r2SCAN+rVV10 predicts that a 4-atom W cluster on α-cristobalite SiO2(101) at 4.9 Cl nm⁻² (lowest-energy 3D or upright configuration) (remark: may include a change of the surface itself) has a shortest W-W distance within the cluster of 2.26 Å, a shortest distance to a surface O atom of 2.21 Å, a net Bader charge on the cluster of 0.86 e, a net Hirshfeld spin moment on the cluster of 0.1 μB and an adhesion energy against the free cluster frozen in this shape (positive if bound) of 2.40 eV.